Compound; Symmetry; Functional; E_f [eV/atom]
TlNa2AgO2; I4/mmm; DFT-LDA; -1.04
La3RhSe2; I4/mmm; PET-OMat-S (machine-learned potential); -1.53
Au5Mn2Sb; I4/mmm; GGA-PBEsol; 0.03
CaPtSe3; P6_3/mmc; r²SCAN; -0.80